Computed values

cubic copper nitride (#221), biaxially strained by +2.25% in the (001) plane by PET-OMat-S (machine-learned potential) → strain energy 11.24 meV per atom, average in-plane stress (σxx + σyy)/2 (tensile > 0) 5.443 GPa
tetragonal intermetallic TaPt (#129), biaxially strained by -3% in the (100) plane by EAM (force field) → strain energy 10.25 meV per atom, average in-plane stress (σxx + σyy)/2 (tensile > 0) -3.096 GPa
silicon-III, uniaxially strained by +2.4% along [111] by Stillinger-Weber (force field) → strain energy -1.416 meV per atom, tension-positive uniaxial stress -0.511 GPa
hexagonal InSnSb (indium tin antimonide) (#186), uniaxially strained by -2.4% along [0001] by HSEsol+SOC → strain energy 3.483 meV per atom, tension-positive uniaxial stress -1.342 GPa
Zr8Pt2AgAu (I4/mmm), -0.8% biaxial strain in the (100) plane by MACE-MPA-0 (machine-learned potential) → strain energy 1.472 meV per atom, average in-plane stress (σxx + σyy)/2 (tensile > 0) -1.478 GPa
trigonal GeSi10C (#156), biaxially strained by +1.5% in the (11-20) plane by GFN1-xTB (tight binding) → strain energy 1.017 meV per atom, average in-plane stress (σxx + σyy)/2 (tensile > 0) 0.863 GPa
Cu2GaAlSe4 (I-4), +1.8% shear strain between [110] and [001] by PBEsol → strain energy 0.895 meV per atom, shear component of the stress tensor 0.745 GPa
hexagonal zinc telluride (#186), biaxially strained by +1.2% in the (10-10) plane by Stillinger-Weber (force field) → strain energy 2.037 meV per atom, average in-plane stress (σxx + σyy)/2 (tensile > 0) 0.975 GPa
paramontroseite vanadium dioxide (#62), biaxially strained by -2% in the (001) plane by MACE-MPA-0 (machine-learned potential) → strain energy 6.943 meV per atom, average in-plane stress (σxx + σyy)/2 (tensile > 0) -3.148 GPa
monoclinic BaAg2SnS2Se2 (#5), +2% biaxial (001) strain at constant perpendicular cell length by r²SCAN → strain energy 4.788 meV per atom, average in-plane stress (σxx + σyy)/2 (tensile > 0) 1.342 GPa
orthorhombic ordered Hg0.5Zn0.5S (#33), biaxially strained by -1% in the (001) plane by PBEsol → strain energy 1.683 meV per atom, average in-plane stress (σxx + σyy)/2 (tensile > 0) -1.231 GPa
WMo2STe3Se2 (Cm), +1.5% biaxial strain in the (001) plane by rVV10 → strain energy 5.259 meV per atom, average in-plane stress (σxx + σyy)/2 (tensile > 0) 2.306 GPa
Al3B2P3As2 (R3m), +1.5% biaxial strain in the (0001) plane, other dimensions held by MACE-MPA-0 (machine-learned potential) → strain energy 5.628 meV per atom, average in-plane stress (σxx + σyy)/2 (tensile > 0) 3.222 GPa
rhombohedral GaAlPAs (#160), uniaxially strained by -2% along [0001] by PBEsol → strain energy 3.942 meV per atom, tension-positive uniaxial stress -2.822 GPa
tetragonal Sc2GaAlN4 (scandium gallium aluminum nitride) (#82), +2.4% biaxial (001) strain at constant perpendicular cell length by r²SCAN → strain energy 15.57 meV per atom, average in-plane stress (σxx + σyy)/2 (tensile > 0) 8.112 GPa
tetragonal ordered Cd0.25Zn0.75Se (#115), biaxially strained by -1.5% in the (110) plane by PBEsol → strain energy 2.369 meV per atom, average in-plane stress (σxx + σyy)/2 (tensile > 0) -1.082 GPa
gamma-Sr2GeSe4, -2.25% biaxial (001) strain at constant perpendicular cell length by r²SCAN → strain energy 6.465 meV per atom, average in-plane stress (σxx + σyy)/2 (tensile > 0) -1.653 GPa
rhombohedral intermetallic TaNbCo3Cu (#160), +3% biaxial (0001) strain at constant perpendicular cell length by PET-OMat-S (machine-learned potential) → strain energy 32.56 meV per atom, average in-plane stress (σxx + σyy)/2 (tensile > 0) 12.52 GPa
Ba3CaTe4 (Cmmm), +2% biaxial strain in the (001) plane, other dimensions held by PBEsol → strain energy 7.365 meV per atom, average in-plane stress (σxx + σyy)/2 (tensile > 0) 1.438 GPa
rhombohedral ordered Rb0.8K0.2H (#166), biaxially strained by -1% in the (0001) plane by BEEF-vdW → strain energy 0.554 meV per atom, average in-plane stress (σxx + σyy)/2 (tensile > 0) -0.262 GPa
Li3PTeSe3 (Cm), +1.5% biaxial strain in the (100) plane by PBEsol → strain energy 1.540 meV per atom, average in-plane stress (σxx + σyy)/2 (tensile > 0) 0.685 GPa
Nb3V2Cr (Cmmm), +1.2% biaxial strain in the (001) plane by PET-MAD-S 1.6 (machine-learned potential) → strain energy 3.184 meV per atom, average in-plane stress (σxx + σyy)/2 (tensile > 0) 2.673 GPa
rhombohedral cadmium cyanamide (#166), biaxially strained by +1% in the (0001) plane by PBEsol → strain energy 1.049 meV per atom, average in-plane stress (σxx + σyy)/2 (tensile > 0) 1.275 GPa
monoclinic ZrW2S5Se (#8), biaxially strained by +2.25% in the (001) plane by r2SCAN+rVV10 (remark: doubtful) → strain energy 7.311 meV per atom
monoclinic Sn2PbGeSe2Te2 (#6), biaxially strained by -1.6% in the (001) plane by rVV10 → strain energy 3.735 meV per atom, average in-plane stress (σxx + σyy)/2 (tensile > 0) -1.256 GPa
orthorhombic K2NaLiSSe (#25), biaxially strained by +1% in the (100) plane by r²SCAN → strain energy 0.838 meV per atom, average in-plane stress (σxx + σyy)/2 (tensile > 0) 0.516 GPa
trigonal YSc3In2N6 (yttrium scandium indium nitride) (#156), +4.5% biaxial (10-10) strain at constant perpendicular cell length by PET-OMat-S (machine-learned potential) → strain energy 60.51 meV per atom, average in-plane stress (σxx + σyy)/2 (tensile > 0) 15.48 GPa
AlN (F-43m), -1.5% uniaxial strain along [111] by PBEsol+D3(BJ) → strain energy 3.173 meV per atom, tension-positive uniaxial stress -6.309 GPa
Mg4SeTe3 (I-42m), -0.8% biaxial strain in the (001) plane by PBEsol → strain energy 0.456 meV per atom, average in-plane stress (σxx + σyy)/2 (tensile > 0) -0.287 GPa
K2AgSb (Cmcm), -2.25% uniaxial strain along [100] by PET-OMat-S+D3(BJ) (machine-learned potential) → strain energy 2.092 meV per atom, tension-positive uniaxial stress -0.928 GPa
Cd2Zn3S2Se3 (Imm2), -0.75% uniaxial strain along [010] by MACE-MPA-0 (machine-learned potential) → strain energy 0.253 meV per atom, tension-positive uniaxial stress -0.441 GPa
rhombohedral Be3MgSeTe3 (#160), uniaxially strained by -0.8% along [0001] by PBEsol → strain energy 0.517 meV per atom, tension-positive uniaxial stress -0.894 GPa